First-principles data

cubic VW (Fd-3m, No. 227), (111) biaxial strain, ε∥ = +1.5%, ε⊥ = 0
functional: r²SCAN
remark: without LO-TO splitting
ω_max(Γ): 280 cm⁻¹

tetragonal K3Au2Br (P4/mmm, No. 123)
functional: PBEsol
remark: without LO-TO splitting
ω_max(Γ): 148 cm⁻¹

Pt2Mo-type VNi2, biaxial ε∥ = -2.4%, (001) plane
functional: HSE12
remark: without LO-TO splitting
ω_max(Γ): 306 cm⁻¹

trigonal Pt3Cd2 (P-3m1, No. 164)
functional: PET-MAD-S 1.6 (machine-learned potential)
remark: without LO-TO splitting
ω_max(Γ): 187 cm⁻¹